Calculated properties

compound	space group	system	functional	result
trigonal ZrHf2Se3Te3	P3m1, #156	with the lattice vectors of Hf2TiSe3Te3	r2SCAN+D3(BJ)	density of states within about 0.2 eV of the Fermi energy 0.198 states/eV per atom
rhombohedral Ni2Se3	R-3, #148	(0001) plane strained biaxially by -0.5%	optB86b-vdW	density of states within about 0.2 eV of the Fermi energy 0.607 states/eV per atom
CuMoF6	R-3	-	PBEsol	density of states within about 0.2 eV of the Fermi energy 0.742 states/eV per atom; spin polarization near EF 100 %; highest spin moment of any atom 1.104 μ_B
hexagonal Ni2Ge	P-62m, #189	-	AM05	density of states within about 0.2 eV of the Fermi energy 0.346 states/eV per atom